tetragonal Ni₈FeCr in P4/n, superlattice with 2/2 periodicity by PBEsol+DMFT => maximum long-time d-shell magnetic moment in the paramagnetic phase 2.408 μ_B, maximum instantaneous local moment of a d shell 2.991 μ_B
cubic FeKO₃ in Pm-3m by PBEsol+DMFT => maximum long-time d-shell magnetic moment in the paramagnetic phase 2.960 μ_B, maximum instantaneous local moment of a d shell 3.232 μ_B